{"formula": "Sr23SiO24", "sg": "Cm", "case": "(013) surface", "xc": "r²SCAN", "remark": "may be polar", "E_surf [J m-2]": 0.6}
{"formula": "V5B6", "sg": "Cmmm, No. 65", "case": "(101)-oriented surface", "xc": "r²SCAN", "E_surf [J m-2]": 3.4}
{"formula": "TlVO3", "sg": "Pbcm", "case": "(100) surface", "xc": "r²SCAN", "E_surf [J m-2]": 0.2}
{"formula": "AgReTe4", "sg": "P2_1/c, No. 14", "case": "(111)-oriented surface", "xc": "r2SCAN+rVV10", "E_surf [J m-2]": 0.7}
{"formula": "SrCu2Al", "sg": "R-3m, No. 166", "case": "(0001)-oriented surface", "xc": "r²SCAN", "E_surf [J m-2]": 0.9}
{"formula": "Sr2PtO4", "sg": "Pbca, No. 61", "case": "(001)-oriented surface", "xc": "r²SCAN", "E_surf [J m-2]": 0.7}
{"formula": "TlAg47S24", "sg": "Amm2, No. 38", "case": "(001)-oriented surface", "xc": "r²SCAN", "E_surf [J m-2]": 0.3}
{"formula": "TaNi5Be2", "sg": "P4/nmm, No. 129", "case": "(001)-oriented surface, nonmagnetic calculation", "xc": "r²SCAN", "E_surf [J m-2]": 2.7}
{"formula": "BaCuGe", "sg": "Pnma, No. 62", "case": "(100)-oriented surface", "xc": "r²SCAN", "E_surf [J m-2]": 0.7}
{"formula": "Ta5Ir31Pd4", "sg": "P-6m2", "case": "(0001) surface", "xc": "r²SCAN", "E_surf [J m-2]": 1.9}
{"formula": "Na3Ba4CuTe4F4", "sg": "P-42m, No. 111", "case": "(110)-oriented surface", "xc": "r2SCAN+rVV10", "E_surf [J m-2]": 0.8}
{"formula": "BeAl2C2", "sg": "R3m", "case": "(01-12) surface", "xc": "r²SCAN", "remark": "may be polar", "E_surf [J m-2]": 1.8}
{"formula": "WSeS", "sg": "P31c", "case": "(2-1-12) surface", "xc": "r2SCAN+rVV10", "remark": "may be polar", "E_surf [J m-2]": 1.2}
{"formula": "Sr2PtO3", "sg": "Pmm2, No. 25", "case": "(111)-oriented surface", "xc": "r2SCAN+rVV10", "remark": "may be polar", "E_surf [J m-2]": 1.1}
{"formula": "TaBe", "sg": "Cmcm, No. 63", "case": "(130)-oriented surface", "xc": "r²SCAN", "E_surf [J m-2]": 3.0}
{"formula": "Li5Mg2Cd2ZnTe5Br5", "sg": "Pmm2, No. 25", "case": "(152)-oriented surface", "xc": "r²SCAN", "E_surf [J m-2]": 0.2}
{"formula": "Li2MgCdTe2Br2", "sg": "Pmc2_1, No. 26", "case": "(160)-oriented surface", "xc": "r²SCAN", "E_surf [J m-2]": 0.2}
{"formula": "GdGa18B5N24", "sg": "P1, No. 1", "case": "(010)-oriented surface", "xc": "r²SCAN", "E_surf [J m-2]": 1.4}
{"formula": "SnGe6", "sg": "R-3, No. 148", "case": "(01-12)-oriented surface", "xc": "r2SCAN+rVV10", "E_surf [J m-2]": 1.2}
{"formula": "HgCd6Te7", "sg": "R3, No. 146", "case": "(11-23)-oriented surface", "xc": "r2SCAN+rVV10", "E_surf [J m-2]": 0.4}
{"formula": "Mg2ZrSn2Se8", "sg": "P2_12_12_1, No. 19", "case": "(100)-oriented surface", "xc": "r²SCAN", "E_surf [J m-2]": 0.3}
{"formula": "tenorite (CuO)", "case": "(101)-oriented surface", "xc": "r2SCAN+U+rVV10", "E_surf [J m-2]": 1.6}
{"formula": "SrPb2V2O8", "sg": "R-3m", "case": "(0001) surface", "xc": "r²SCAN", "E_surf [J m-2]": 0.4}
{"formula": "famatinite In0.25Ga0.75As", "case": "(102)-oriented surface", "xc": "r2SCAN+rVV10", "E_surf [J m-2]": 0.8}
{"formula": "V6ReFe", "sg": "I4/mmm, No. 139", "case": "(114)-oriented surface", "xc": "r²SCAN", "E_surf [J m-2]": 2.9}
{"formula": "Ba3SrSn2RuO10", "sg": "P4/nmm, No. 129", "case": "(001)-oriented surface", "xc": "r²SCAN", "E_surf [J m-2]": 0.5}
{"formula": "CaMgAl2Si2N6", "sg": "Pc", "case": "(110) surface", "xc": "r²SCAN", "remark": "may be polar", "E_surf [J m-2]": 2.0}
{"formula": "CaLaGe3", "sg": "Cmcm, No. 63", "case": "(010)-oriented surface", "xc": "r²SCAN", "E_surf [J m-2]": 0.5}
{"formula": "KSc3O5", "sg": "Pnma", "case": "(410) surface", "xc": "r2SCAN+rVV10", "E_surf [J m-2]": 1.0}
{"formula": "V5S8", "sg": "C2/m", "case": "(101) surface", "xc": "r²SCAN", "E_surf [J m-2]": 0.6}
{"formula": "Ti5CoSb2", "sg": "I4/mcm", "case": "(110) surface", "xc": "r²SCAN", "E_surf [J m-2]": 1.2}
{"formula": "Th3Pt4", "sg": "R-3, No. 148", "case": "(3-2-12)-oriented surface", "xc": "r²SCAN", "E_surf [J m-2]": 1.3}